Calculated properties

r2SCAN on r2SCAN+rVV10 geometries run on bare, unpassivated (001) surface of the C54 polymorph of TiSi2, surface Ti atom (bonded to 7 Si, and to Cl and Al of the adsorbate; 0.1 Å above the adsorbate-free surface's top heavy atom) beside reacted AlCl3 (inserted into a surface bond), areal coverage of 0.64 per square nanometer (remark: the thin slab distorts; the surface is metastable, as it has a lower form; other products may be lower) finished: Bader charge of Ti (ground state) = 1.27 e, Bader charge of Ti (with the core hole, counting its charge) = 0.87 e
r2SCAN on r2SCAN+rVV10 geometries run on bare TiN(100), surface Ti atom (bonded to 5 N, and to C of the adsorbate; level with the adsorbate-free surface's top heavy atom) beside the adsorbed product of the step Ru(dmbd)(CO)3 → Ru(dmbd)(CO)2* + CO* (dmbd = 2,3-dimethylbutadiene), coverage 0.86 per nm² (remark: the product may have lower forms) finished: Bader charge of Ti (ground state) = 1.83 e, Bader charge of Ti (with the core hole, counting its charge) = 1.46 e